Calculated properties

ZrₓHf₁₋ₓO₂ (x = 0.75) (P2₁/c, No. 14), configurationally random alloy | r²SCAN | ΔH_mix: 0.4 meV/atom | interaction parameter Ω: 0.006 eV per shared site | density: 6.84 g cm⁻³ | V/V_Vegard − 1: 0.0 %
Ni0.75Cu0.25Nb2O6 (Pbcn), random alloy | r2SCAN+U | ΔH_mix: 1.4 meV/atom | interaction parameter Ω: 0.067 eV per shared site | spin magnetisation per atom: 0.19 μ_B/atom | density: 5.62 g cm⁻³ | V/V_Vegard − 1: -0.1 %
ScₓHf₁₋ₓAl₃ (x = 0.75) (Pm3̄m, No. 221), configurationally random alloy | r²SCAN | ΔH_mix: -5.3 meV/atom | interaction parameter Ω: -0.112 eV per shared site | density: 3.90 g cm⁻³ | V/V_Vegard − 1: -0.2 %
CaₓLa₁₋ₓVO₃ (x = 0.75) (Pnma, No. 62), configurationally random alloy | r2SCAN+U | ΔH_mix: -9.0 meV/atom | interaction parameter Ω: -0.241 eV per shared site | spin magnetisation per atom: 0.00 μ_B/atom | density: 4.90 g cm⁻³ | V/V_Vegard − 1: 0.0 %
PbₓRu₁₋ₓTe (x = 0.733) (Fm3̄m, No. 225), configurationally random alloy | r2SCAN+rVV10 (remark: The cell didn't keep the structure that is given, since its atoms moved up to 1.6 Å from their sites and it was strained by 4%, so its values are those of a distorted form) | ΔH_mix: 55.6 meV/atom | interaction parameter Ω: 0.569 eV per shared site | density: 8.49 g cm⁻³ | V/V_Vegard − 1: 0.9 %
(LuₓGd₁₋ₓ)₂O₃ (x = 0.125) (Ia3̄, No. 206), configurationally random alloy | r²SCAN | ΔH_mix: 3.8 meV/atom | interaction parameter Ω: 0.086 eV per shared site | spin magnetisation per atom: 0.00 μ_B/atom | density: 7.86 g cm⁻³ | V/V_Vegard − 1: 0.0 %
CuₓAg₁₋ₓAlSe₂ (x = 0.25) (I4̄2d, No. 122), configurationally random alloy | r²SCAN | ΔH_mix: 7.2 meV/atom | interaction parameter Ω: 0.153 eV per shared site | density: 4.91 g cm⁻³ | V/V_Vegard − 1: -0.1 %
LaCoₓRu₁₋ₓSi (x = 0.75) (P4/nmm, No. 129), configurationally random alloy | r2SCAN+rVV10 | ΔH_mix: 8.2 meV/atom | interaction parameter Ω: 0.131 eV per shared site | density: 6.54 g cm⁻³ | V/V_Vegard − 1: -0.4 %